Simulation summary

Compound	Symmetry	System	Method	Remark	Result	expt.
Ta3Ir5	Cmmm, No. 65	-	r2SCAN+rVV10	-	shear modulus 158 GPa; Young's modulus 407 GPa	-
A15 V3Co	-	(310) facet, non-spin-polarized	r²SCAN	-	surface energy 3.29 J/m2	-
Ba2S3	P21/c	-	r²SCAN	-	density 4.00 g/cm³; energy above competing phases 49 meV/atom; cohesive energy 4.51 eV/atom	Ba2S3 (I41md): density = 4.13 g/cm³ (single crystal, X-ray density, X-ray diffraction)
RhGa2Si2	C2/m	-	r²SCAN	-	net moment 0.00 μB/atom	-
Li2Zr12O25	P1	-	HSE	-	energy of formation -3.39 eV/atom	-
LiBeP	P4/nmm	-	PBEsol, with HSE06's band energies	-	acoustic phonons' share of the electrons' resistance, to the nearest 5% 5 %; momentum relaxation time of electrons 51 fs; electron mobility from full matrix elements, along the best axis 370 cm²/(V s); size of the Seebeck coefficient with 10¹⁸ electrons per cm³, by that model 330 μV/K; electrons' density-of-states mass on HSE06's bands 0.42 mₑ; electron mobility in the basal plane, where the crystal is tetragonal, trigonal or hexagonal 370 cm²/(V s)	-
Ba2PCl	R-3m, No. 166	-	PBEsol, with the gap widened to HSE06's	-	electronic permittivity with the gap widened to HSE06's 5.0; static permittivity with the gap widened to HSE06's 18.8	-
Li3V2(HPO4)2(PO4)2	P1, No. 1	-	r2SCAN+DMFT at 600 K with no U on the anions	-	photon energy at which an insulator's absorption reaches 5 per μm by DMFT 3.4 eV; solar absorptance of an insulator's 200 nm film by DMFT 9 %; absorption coefficient at 633 nm by DMFT 0.3 per μm; reflectance at 633 nm by DMFT 9 %	-
ScGe2	Cmcm, No. 63	non-spin-polarized	r²SCAN	-	energy of formation -0.57 eV/atom	-
β-SrCN2	-	-	r2SCAN with the gap of HSE06, with independent particles	-	film's extinction coefficient k at 193 nm 0.44; film's refractive index n at 193 nm 2.36	-
NaAgCd2F6	Pmc21	-	TASK	-	theoretical excess of the least direct gap over the band gap in TASK 0.09 eV	-
Li2La2Si3	Cmcm, No. 63	-	r²SCAN	-	net moment 0.00 μB/atom	-
Ca2Rh3Au	R-3m, No. 166	-	r²SCAN	-	energy of formation -0.53 eV/atom	-
CdMnSnO4	P4122	-	r2SCAN+U	-	energy of formation -1.82 eV/atom	-
ZnGaAsS	R3m, No. 160	-	r2SCAN+rVV10	-	density 4.78 g/cm³; energy above competing phases 36 meV/atom; cohesive energy 3.38 eV/atom	-
Nb2VC3	C2/m, No. 12	-	r²SCAN	-	energy of formation -0.56 eV/atom	-
Lu3Pt2Ga9	Imm2, No. 44	-	r²SCAN	-	volume 18.1 Å³/atom	-
K2Hg3Ge2Se8	Aea2, No. 41	-	r²SCAN	-	energy of formation -0.61 eV/atom	-
LiMgIn	P6_3/mmc, No. 194	-	r2SCAN+rVV10	-	volume 21.4 Å³/atom	-
Al2(CN2)3	R-3c, No. 167	-	r2SCAN+rVV10	-	largest acousto-optic figure of merit for longitudinal sound 0.71 10⁻¹⁵ s³/kg; largest Brillouin figure n⁷p²/ρv 245.8 10⁻⁹ m² s/kg; change of the mean refractive index with pressure 2.36 10⁻³ per GPa; largest stress-optic coefficient 12 per TPa	-
boron subarsenide (B6As)	-	-	r2SCAN+rVV10	-	energy of formation -0.21 eV/atom	-
TlAsO4	I4_1/a, No. 88	-	r2SCAN+rVV10	-	density 8.20 g/cm³; energy above competing phases -46 meV/atom; cohesive energy 4.00 eV/atom	-
SrWN3	P21/c	(010) surface	r2SCAN+rVV10	may be polar	surface energy 0.89 J/m2	-
GaSbO4	Cmmm	-	r2SCAN+U	-	shear modulus 110 GPa; Young's modulus 281 GPa	-
Ti3TeS5	P3m1, No. 156	-	r2SCAN+rVV10	-	density 3.87 g/cm³; energy above competing phases 35 meV/atom; cohesive energy 5.03 eV/atom; states at Fermi level 0.24 per eV per atom	-
Mn3Co4Ga	I4/mmm, No. 139	-	r²SCAN	-	largest atomic moment 3.12 μB; magnetisation 1.55 T; size of the spin polarisation at Fermi level 72 %; lead of parallel spins over the best other order 94 meV per magnetic atom	-
InGeS	R-3m	(0001) surface	r2SCAN+rVV10	-	ionization energy 5.71 eV	-
Pr12MgNi6	Im-3, No. 204	(321) facet, non-spin-polarized	r²SCAN	-	surface energy 0.94 J/m2	-
beta-Li3TaO4	C2/c	-	HSE	-	electronic permittivity 3.44; lowest optical vibration at Γ 99 cm⁻¹; highest vibration at Γ, with the longitudinal shift 843 cm⁻¹	-
Sr2YNbO6	P2_1/c, No. 14	-	r2SCAN, of the electrons alone, at long wavelengths	-	refractive index 2.056; birefringence 0.010	-
ZrGeO4	I41/a	-	r²SCAN	-	shear modulus 98 GPa; Young's modulus 256 GPa	-
CoPt3O6	Cmmm	-	r2SCAN+U	without scattering by spins	lattice thermal conductivity along a at 300 K by the Boltzmann equation in r2SCAN+U 26.50 W/(m K); lattice thermal conductivity along b at 300 K by the Boltzmann equation in r2SCAN+U 21.61 W/(m K); lattice thermal conductivity along c at 300 K by the Boltzmann equation in r2SCAN+U 38.27 W/(m K); lattice thermal conductivity in its best direction at 300 K by the Boltzmann equation in r2SCAN+U 38.27 W/(m K); mean lattice thermal conductivity with one isotope of each element at 300 K by the Boltzmann equation in r2SCAN+U 29.03 W/(m K)	-